- cubic TlCe3 (Pm-3m), +3% biaxial strain parallel to (001): DFT-PBEsol V/N 27 Å³/atom